With r2SCAN+rVV10, we obtain for tetragonal LiBaInBi₂ (I4̄m2, No. 119) a B0 of 36 GPa. Calculations on tetragonal Zn₄BeS₅ (I4̄m2, No. 119) with QSGW with the vertex yield an Eg (QSGW with vertex corrections) of 4.36 eV and an Eg^dir (QSGW + vertex) of 4.36 eV. With r2SCAN+DMFT at 600 K, paramagnetic, we obtain for monoclinic Sr₂Cu(OH)₆ (P2₁/c, No. 14) (double counting: following, kelvin: 600) a maximum single-axis long-lived local moment of the paramagnetic phase from DMFT of 0.86 μB and a largest instantaneous local magnetic moment along one axis from DMFT of 0.94 μB. Calculations on orthorhombic Sb₂Se₂S (201) (Pnma, No. 62) with r2SCAN+rVV10 yield a surface energy of 0.27 J/m². With DFT-HSE06, we obtain for orthorhombic CaCrO₃ (Pnma, No. 62) a calculated bandgap of 2.08 eV. With derived from r2SCAN and from the RPA on formation and cohesion (on r2SCAN's orbitals), we obtain for Sr2Ga2O5 (Ima2) an unsigned error in the DFT E_form relative to RPA of 0.059 eV per atom. With DFT-r2SCAN, we obtain for trigonal Al₂SiTe (P3̄m1, No. 164) a heat of formation of -0.18 eV per atom. Calculations on cubic Na₃BiO₃ (I4̄3m, No. 217) with DFT-r2SCAN yield a B0 of 45 GPa. With DFT-r2SCAN, we obtain for rhombohedral LiSr₃RuO₆ (R3̄c, No. 167) a largest site-resolved magnetic moment of 1.57 μB, a net magnetization of 0.00 T and a ferromagnetic stabilization energy relative to the lowest competing magnetic order of -28 meV per magnetic atom. Calculations on Fe13Ga3 (Amm2) with DFT-r2SCAN yield a shear modulus of 64 GPa and an elastic modulus of 168 GPa. Calculations on hexagonal LaZnIn (P6₃/mmc, No. 194) with the RPA on formation and cohesion (on r2SCAN's orbitals) yield a formation energy from exact exchange plus RPA correlation (EXX+RPA) of -0.50 eV per atom. With r2SCANh, we obtain for orthorhombic K₂Mg₃H₈ (Cmmm, No. 65) a heat of formation of -0.32 eV per atom. Calculations on orthorhombic Cu₂SiS₃ (Cmc2₁, No. 36) with DFT-r2SCAN yield a heat of formation of -0.55 eV per atom. With r2SCAN+rVV10, we obtain for orthorhombic KAgSe₂ (Pmmm, No. 47) a net magnetization of 0.00 μ_B/atom. With DFT-r2SCAN, we obtain for chalcopyrite MgSnAs₂ (110) a surface energy of 0.66 J/m². Calculations on orthorhombic Ti₃SbN (131) (Cmcm, No. 63) with DFT-r2SCAN yield a workfunction of 3.91 eV.